{"formula": "CoNi", "sg": "Pmmn", "xc": "DFT (r2SCAN)", "ε2 at 0.5 eV excluding the intraband (Drude) term": 46, "ε2 at 0.75 eV excluding the intraband (Drude) term": 40, "ε2 at 1 eV excluding the intraband (Drude) term": 36, "ε2 at 1.25 eV excluding the intraband (Drude) term": 33, "ε2 at 1.5 eV excluding the intraband (Drude) term": 34, "ε2 at 2 eV excluding the intraband (Drude) term": 30}
{"formula": "Ba3Zn4Al2", "sg": "C2/m, #12", "xc": "DFT (r2SCAN)", "ε2 at 0.5 eV excluding the intraband (Drude) term": 69, "ε2 at 0.75 eV excluding the intraband (Drude) term": 39, "ε2 at 1 eV excluding the intraband (Drude) term": 28, "ε2 at 1.25 eV excluding the intraband (Drude) term": 25, "ε2 at 1.5 eV excluding the intraband (Drude) term": 20, "ε2 at 2 eV excluding the intraband (Drude) term": 11}
{"formula": "Ca2ZnGe3", "sg": "P63/mmc, #194", "xc": "DFT (r2SCAN)", "ε2 at 0.5 eV excluding the intraband (Drude) term": 9.0, "ε2 at 0.75 eV excluding the intraband (Drude) term": 6.5, "ε2 at 1 eV excluding the intraband (Drude) term": 7.1, "ε2 at 1.25 eV excluding the intraband (Drude) term": 9.8, "ε2 at 1.5 eV excluding the intraband (Drude) term": 12, "ε2 at 2 eV excluding the intraband (Drude) term": 20}
{"formula": "Mg5RhIr2", "sg": "Pbam, #55", "xc": "DFT (r2SCAN)", "ε2 at 0.5 eV excluding the intraband (Drude) term": 76, "ε2 at 0.75 eV excluding the intraband (Drude) term": 71, "ε2 at 1 eV excluding the intraband (Drude) term": 48, "ε2 at 1.25 eV excluding the intraband (Drude) term": 39, "ε2 at 1.5 eV excluding the intraband (Drude) term": 27, "ε2 at 2 eV excluding the intraband (Drude) term": 19}
{"formula": "La3Al2Ge4", "sg": "C2/m, #12", "xc": "DFT (r2SCAN)", "ε2 at 0.5 eV excluding the intraband (Drude) term": 75, "ε2 at 0.75 eV excluding the intraband (Drude) term": 54, "ε2 at 1 eV excluding the intraband (Drude) term": 41, "ε2 at 1.25 eV excluding the intraband (Drude) term": 31, "ε2 at 1.5 eV excluding the intraband (Drude) term": 27, "ε2 at 2 eV excluding the intraband (Drude) term": 13}
{"formula": "ScMgPt5Si2", "sg": "P4/mmm, #123", "xc": "DFT (r2SCAN)", "ε2 at 3 eV excluding the intraband (Drude) term": 12, "ε2 at 5 eV excluding the intraband (Drude) term": 6.8}
{"formula": "CsNi2F6", "sg": "Fd-3m, #227", "xc": "r2SCAN+U", "ε2 at 0.5 eV excluding the intraband (Drude) term": 13, "ε2 at 0.75 eV excluding the intraband (Drude) term": 3.5, "ε2 at 1 eV excluding the intraband (Drude) term": 1.8, "ε2 at 1.25 eV excluding the intraband (Drude) term": 0.45, "ε2 at 1.5 eV excluding the intraband (Drude) term": 0.07, "ε2 at 2 eV excluding the intraband (Drude) term": 0.30}
{"formula": "Pd2Pt4Au", "sg": "C2/m, #12", "xc": "DFT (r2SCAN)", "ε2 at 3 eV excluding the intraband (Drude) term": 9.9, "ε2 at 5 eV excluding the intraband (Drude) term": 4.6}
{"formula": "Sr2Ag6Al3", "sg": "R-3c, #167", "xc": "DFT (r2SCAN)", "ε2 at 3 eV excluding the intraband (Drude) term": 10, "ε2 at 5 eV excluding the intraband (Drude) term": 4.1}
{"formula": "YRuZn", "sg": "Pnma, #62", "xc": "DFT (r2SCAN)", "ε2 at 0.5 eV excluding the intraband (Drude) term": 71, "ε2 at 0.75 eV excluding the intraband (Drude) term": 59, "ε2 at 1 eV excluding the intraband (Drude) term": 44, "ε2 at 1.25 eV excluding the intraband (Drude) term": 36, "ε2 at 1.5 eV excluding the intraband (Drude) term": 33, "ε2 at 2 eV excluding the intraband (Drude) term": 27}
{"formula": "Ca2CuAu4Ga3", "sg": "P-4m2, #115", "xc": "DFT (r2SCAN)", "ε2 at 0.5 eV excluding the intraband (Drude) term": 67, "ε2 at 0.75 eV excluding the intraband (Drude) term": 38, "ε2 at 1 eV excluding the intraband (Drude) term": 30, "ε2 at 1.25 eV excluding the intraband (Drude) term": 26, "ε2 at 1.5 eV excluding the intraband (Drude) term": 23, "ε2 at 2 eV excluding the intraband (Drude) term": 13}
{"formula": "LaIr2Si2N", "sg": "I4/mmm", "xc": "DFT (r2SCAN)", "ε2 at 3 eV excluding the intraband (Drude) term": 11, "ε2 at 5 eV excluding the intraband (Drude) term": 7.7}
{"formula": "La2Pd4Ga3Bi", "sg": "P-4m2, #115", "xc": "DFT (r2SCAN)", "ε2 at 0.5 eV excluding the intraband (Drude) term": 79, "ε2 at 0.75 eV excluding the intraband (Drude) term": 61, "ε2 at 1 eV excluding the intraband (Drude) term": 37, "ε2 at 1.25 eV excluding the intraband (Drude) term": 29, "ε2 at 1.5 eV excluding the intraband (Drude) term": 25, "ε2 at 2 eV excluding the intraband (Drude) term": 13}
{"formula": "Co2PdSe4", "sg": "C2/m", "xc": "DFT (r2SCAN)", "ε2 at 0.5 eV excluding the intraband (Drude) term": 26, "ε2 at 0.75 eV excluding the intraband (Drude) term": 25, "ε2 at 1 eV excluding the intraband (Drude) term": 30, "ε2 at 1.25 eV excluding the intraband (Drude) term": 27, "ε2 at 1.5 eV excluding the intraband (Drude) term": 23, "ε2 at 2 eV excluding the intraband (Drude) term": 17}
{"formula": "Ru2RhPt", "sg": "Pmma, #51", "xc": "DFT (r2SCAN)", "ε2 at 3 eV excluding the intraband (Drude) term": 19, "ε2 at 5 eV excluding the intraband (Drude) term": 4.6}
{"formula": "cubic BaPbO3", "xc": "DFT (r2SCAN)", "ε2 at 3 eV excluding the intraband (Drude) term": 1.6, "ε2 at 5 eV excluding the intraband (Drude) term": 4.7}
{"formula": "Sr2Pt2Zn", "sg": "Immm, #71", "xc": "DFT (r2SCAN)", "ε2 at 0.5 eV excluding the intraband (Drude) term": 18, "ε2 at 0.75 eV excluding the intraband (Drude) term": 21, "ε2 at 1 eV excluding the intraband (Drude) term": 22, "ε2 at 1.25 eV excluding the intraband (Drude) term": 16, "ε2 at 1.5 eV excluding the intraband (Drude) term": 13, "ε2 at 2 eV excluding the intraband (Drude) term": 8.6}
{"formula": "InTaSe4", "sg": "C2/m, #12", "xc": "r2SCAN+rVV10", "ε2 at 0.5 eV excluding the intraband (Drude) term": 12, "ε2 at 0.75 eV excluding the intraband (Drude) term": 4.4, "ε2 at 1 eV excluding the intraband (Drude) term": 2.1, "ε2 at 1.25 eV excluding the intraband (Drude) term": 13, "ε2 at 1.5 eV excluding the intraband (Drude) term": 16, "ε2 at 2 eV excluding the intraband (Drude) term": 15}
{"formula": "half-Heusler MnNiAs", "xc": "DFT (r2SCAN)", "ε2 at 3 eV excluding the intraband (Drude) term": 13, "ε2 at 5 eV excluding the intraband (Drude) term": 9.0}
{"formula": "V3Mo3Ge2", "sg": "R32, #155", "xc": "DFT (r2SCAN)", "ε2 at 0.5 eV excluding the intraband (Drude) term": 58, "ε2 at 0.75 eV excluding the intraband (Drude) term": 59, "ε2 at 1 eV excluding the intraband (Drude) term": 56, "ε2 at 1.25 eV excluding the intraband (Drude) term": 44, "ε2 at 1.5 eV excluding the intraband (Drude) term": 41, "ε2 at 2 eV excluding the intraband (Drude) term": 36}
{"formula": "Ca2Pd2Sn", "sg": "C2/c", "xc": "DFT (r2SCAN)", "ε2 at 3 eV excluding the intraband (Drude) term": 6.8, "ε2 at 5 eV excluding the intraband (Drude) term": 5.6}
{"formula": "Fe6Co", "sg": "R-3", "xc": "DFT (r2SCAN)", "ε2 at 3 eV excluding the intraband (Drude) term": 15, "ε2 at 5 eV excluding the intraband (Drude) term": 6.0}
{"formula": "Y8GaP3Te4", "sg": "R-3m", "xc": "r2SCAN+rVV10", "ε2 at 0.5 eV excluding the intraband (Drude) term": 9.1, "ε2 at 0.75 eV excluding the intraband (Drude) term": 9.9, "ε2 at 1 eV excluding the intraband (Drude) term": 12, "ε2 at 1.25 eV excluding the intraband (Drude) term": 8.9, "ε2 at 1.5 eV excluding the intraband (Drude) term": 8.1, "ε2 at 2 eV excluding the intraband (Drude) term": 5.0}
{"formula": "Ag3Zn4", "sg": "Immm, #71", "xc": "DFT (r2SCAN)", "ε2 at 0.5 eV excluding the intraband (Drude) term": 42, "ε2 at 0.75 eV excluding the intraband (Drude) term": 17, "ε2 at 1 eV excluding the intraband (Drude) term": 8.5, "ε2 at 1.25 eV excluding the intraband (Drude) term": 8.7, "ε2 at 1.5 eV excluding the intraband (Drude) term": 9.0, "ε2 at 2 eV excluding the intraband (Drude) term": 13}